Simulation summary

| compound | symmetry | case | functional | result |
|---|---|---|---|---|
| orthorhombic AgPt2Ir | Pmmm | - | HSE | density of states within about 0.2 eV of the Fermi level 0.748 states/eV per atom; mean Fermi velocity 3.882 10⁵ m/s; shear modulus (Hill average) 79.90 GPa; Young's modulus (Hill average) 214.7 GPa; Poisson's ratio (Hill average) 0.344; longitudinal speed of sound in a polycrystal 4.230 km/s |
| cubic CuRuHfSc | F-43m | - | SOGGA | density of states within about 0.2 eV of the Fermi level 0.599 states/eV per atom; mean Fermi velocity 4.463 10⁵ m/s |
| hexagonal SnInTi6 | P-6m2 | - | LDA | density of states within about 0.2 eV of the Fermi level 0.885 states/eV per atom |
| tetragonal AgCdScY | P4mm | - | WC | density of states within about 0.2 eV of the Fermi level 0.993 states/eV per atom; mean Fermi velocity 2.900 10⁵ m/s |
| LiIn2BiS2 | I-4m2 | - | GGA-PBEsol | density of states within about 0.2 eV of the Fermi level 0.156 states/eV per atom; shear modulus (Hill average) 12.24 GPa; Young's modulus (Hill average) 32.83 GPa; elastic constant C11 66.75 GPa; elastic constant C12 32.71 GPa; elastic constant C13 31.15 GPa |
| tetragonal Al2Ir2La | I4/mmm | - | LDA | density of states within about 0.2 eV of the Fermi level 0.508 states/eV per atom |
| hexagonal Mo2Si2C | P6_3/mmc | - | LDA+SOC | density of states within about 0.2 eV of the Fermi level 0.464 states/eV per atom |
| trigonal Hf3ScO2S2 | P3m1 | on the lattice of ScHf3C2S2 | optB86b-vdW | density of states within about 0.2 eV of the Fermi level 0.771 states/eV per atom |